Computed values

Task: estimate the harmonic transition-state theory on optB88-vdW//rev-vdW-DF2 result for the reaction Hf(NH)Br2* + H* → Hf(NH)Br* + HBr* on Hf/N-terminated HfN(100) (remark: the same calculation in rev-vdW-DF2 missed its lab check on barriers; freeing the products takes more than this barrier; the path's real top is probably higher; only an estimate, as no saddle converged; a reactant or product has no intact minimum).
Answer: common logarithm of the rate constant of the forward reaction in s⁻¹ per site, at 200 °C and unit coverages -15.7, common logarithm of the rate constant of the forward reaction in s⁻¹ per site, at 300 °C and unit coverages -10.5 and common logarithm of the rate constant of the forward reaction in s⁻¹ per site, at 400 °C and unit coverages -6.8

Q: What does r2SCAN+rVV10 give for a Si atom (bonded to Cl and Si, and to Al of the surface) of intact adsorbed Si2Cl6 on clean Al(111) (coverage = 0.91/nm2) (remark: partly dissociated, with a bond stretched by over 18%; at best metastable, as a reacted form is lower)?
A: The silicon–chlorine bond length is 2.07 Å, the interatomic distance between bonded Si atoms is 2.39 Å, the Si–Al(surf) bond length is 2.49 Å and the height relative to the topmost heavy atom of the surface before adsorption is 2.6 Å.

Task: estimate the rev-vdW-DF2//r2SCAN+rVV10 result for the ligand transfer F* + BBr3 → Br* + BFBr2, which hands Br to a top Hf atom (originally bonded to 5 F and 1 O) on amorphous HfO2 with 6.7 F per nm² (1.19 nm² cell) (remark: r2SCAN+rVV10 missed its lab check on barriers; no saddle was found; one patch of a glass that a learned potential made; the surface is metastable, as it has a lower form).
Answer: intrinsic activation energy (relative to the adsorbed reactant) 0.64 eV

Task: estimate the r2SCAN result for B substituting for Si at the Σ9 (221)[1-10] symmetric tilt grain boundary in diamond-cubic Si (substituting on the most compressed Si site, charge -1, one solute atom per 1.33 nm²) (remark: not checked against measurements; no finite-size charge correction).
Answer: energy of the segregated solute minus that of the solute on a substitutional site in bulk Si -0.18 eV

Q: What does ωB97X-D3(BJ) give for the reactant complex of the gas-phase protolysis SnCl4 + CH3CH2OH → Sn(CH3CH2O)Cl3 + HCl (singlet)?
A: The H-Cl bond distance (bond that forms during the reaction) is 2.68 Å and the Mayer bond index of the H-Cl bond that the reaction creates is 0.00.

Q: What does PBEsol give for Cu hopping between interstitial positions in zircon-type ZrSiO₄ (path: the lowest for long-range travel along one line, charge +2) (remark: not checked against measurements)?
A: The E_mig is 0.26 eV and the migration volume ΔVm = ∂Em/∂P is 0.6 Å3.

Task: estimate the r2SCAN-D4/SMD//B3LYP-D4 result for Si-H bond scission in Si(SiH₃)₂F-H by OH⁻ and N(CH₃)₄⁺ in aqueous solution (model of silicon) (3 additional explicit water molecules, 1 M preassociated etchant, associative pathway) (remark: this method missed its lab check; the change with temperature is unreliable).
Answer: log10(k_Eyring/s⁻¹) per bond at 80 °C with 1 mol/L pre-associated etchant 8.0

Q: What does PBEsol give for NiAl₃ (Pnma) (cementite structure with lattice parameters c < a < b, uniaxial tensile stress in the [010] direction, transverse stresses relaxed) (remark: not checked against measurements; in r2SCAN an instability sets in before the peak)?
A: The critical engineering strain εc at peak tensile stress is 13.8 %.

Q: What does HISS give for substitutional Cu on the Zr site (CuZr) in m-ZrO₂ (total spin moment of 1 μB in the 0 charge state and 0 μB in the -1 charge state) (remark: the spin is unsure; a lower electronic state was found; the host also self-traps holes; such barriers missed their lab check, and real ones can be far lower)?
A: The Marcus barrier for hole capture in charge state -1 is 0.00 eV.

Task: estimate the HSE06 result for near-interface O interstitial in SiO₂/Si(111) (d = 6.2 Å from interface 1 into a-SiO₂, bonding: 2 Si (q = 0), 2 Si (q = -2)) (remark: one site in one model; includes a wider rearrangement of the stack; the defect moves or rebonds away from this site; not converged with the cell's size; its depth differs with its charge; this method missed its lab check).
Answer: (0/-2) charge transition level above the Si VBM 0.33 eV, E_CBM(Si) − ε(0/-2) 0.80 eV, thermodynamic transition level ε(0/-2) relative to the valence band maximum of amorphous SiO₂ 3.90 eV and depth of the (0/-2) defect level below the conduction band edge of amorphous SiO₂ 3.57 eV

Q: What does r2SCAN give for the Li–P complex (LiGa–PN) in hexagonal GaN (in the q = -2 charge state)?
A: The N Bader charge (mean of 3 atoms, 2.4 Å from defect centre) is -1.65 e, the Ga Bader charge (mean of 3 atoms, 2.9 Å from defect centre) is 1.38 e, the Ga Bader charge (mean of 5 atoms, 3.2 Å from defect centre) is 1.61 e, the Ga Bader charge (mean of 3 atoms, 3.7 Å from defect centre) is 1.60 e and the Bader effective charge of an individual N atom at a distance of 3.8 Å from the defect center is -1.63 e.

Q: What does ωB97M-V//r2SCAN+rVV10 give for the etch step *Al + *OH + HF(g) + H2O(g) → *Al-F + H2O(g) + H2O(g) (HF turning OH into H2O, with H2O as the proton's relay) on α-Al₂O₃(0001) (hydroxylated, 15.3 μ-OH nm⁻²) (surface unit cell of 1.37 nm²) (remark: not checked against measurements; a surface atom is also pulled from its site)?
A: The reaction energy from the separated reactants to the separated products is 1.95 eV and the E(adsorbed products) − E(separated reactants) is -0.03 eV.